1. Ni3PdGe2 [No. 99]: GGA-PBEsol volume 12.7 Å³/atom
2. Cu6Mg2C [No. 225]: SCAN+rVV10 volume 12.0 Å³/atom
3. CsMgSbBr6 [P312], at 3 GPa: r2SCAN+D3(BJ) volume 32.6 Å³/atom
4. gamma-elemental nitrogen, under 2 GPa pressure: HSE06+D3 (remark: doubtful: two programs disagree under rVV10) volume 16.6 Å³/atom
5. AgCuYCa [No. 216]: rev-vdW-DF2 volume 22.5 Å³/atom
6. RuWHf2 [No. 123]: rSCAN volume 17.4 Å³/atom
7. Sn2AgNi2Pd [No. 65]: r2SCAN meta-GGA volume 17.8 Å³/atom
8. ordered Mg0.6Zn0.4O [No. 12], (010) biaxial strain, ε = +0.75%: HSE06 hybrid DFT volume 9.6 Å³/atom
9. Al5As2P3 [R3m], +1.5% biaxial strain in the (0001) plane: r2SCAN+D4 volume 21.7 Å³/atom
10. Sn2PbSSe2 [No. 164]: TM (remark: doubtful: the cell isn't fully relaxed) volume 26.3 Å³/atom
11. ordered Mg0.75Cd0.25O [No. 47]: PET-OMAD-S (machine-learned potential) volume 10.4 Å³/atom
12. NiAs-type BaO [P63/mmc], started as P63/mmc: r2SCAN meta-GGA volume 20.5 Å³/atom